With HSE06@PBE, we obtain for a (010)-oriented BRbSe3 surface [P21/c, no. 14] (12.3 Å film) a calculated minimum direct band gap of 2.744 eV.
With PET-OMAD-S+D3(BJ) (machine-learned potential), we obtain for a sheet of ZrPtS2Se2 [Pm] (1 layer) a cleavage energy of 0.75 J/m^2.